{"compound": "rhombohedral copper indium selenide (CuInSe2)", "space_group": "R3m", "system": "(11-20) face, 4.1-Å-thick slab", "method": "PET-OMat-S (machine-learned potential)", "surface energy [J/m2]": 0.22}
{"compound": "diamond cubic Si", "space_group": "Fd-3m", "system": "(111) surface, 12.5 Å film, hydrogen-capped", "method": "DFT-PBEsol", "surface energy relative to the bulk and H2 molecules [J/m²]": 0.152}
{"compound": "monoclinic YLuO3", "space_group": "C2/m", "method": "MACE-MPA-0 (machine-learned potential)", "transverse speed of sound in a polycrystal [km/s]": 2.550, "elastic Debye temperature [K]": 360.4}
{"compound": "orthorhombic gallium orthoniobate (GaNbO4)", "space_group": "Cmmm", "system": "(010) face, 10.0-Å-thick slab", "method": "RPBE", "calculated band gap [eV]": 1.65}